Simulation summary

Q: What does r2SCAN give for Mg3AuN (space group Pm-3m)?
A: The lattice constant a is 4.227 Å.

Task: estimate the r2SCAN result for a (010) slab of monoclinic Ba<sub>2</sub>Mg<sub>2</sub>Ga (space group C2/c, no. 15) (11.1 Å slab).
Answer: mean distance to the nearest neighbour 3.076 Å, distance between the film's outermost nuclei 9.608 Å and shortest distance between two atoms 2.645 Å

Q: What does PET-OMat-S (machine-learned potential) give for Mg substituting for In in HfAuIn (space group P-6m2) (1 in 12)?
A: The substitution energy is -0.09 eV.

Task: estimate the HSE06 result for a (100) slab of ZrAgAl (≈11 Å thick, Ag → Zn substitution at the outermost Ag sites).
Answer: work function 3.54 eV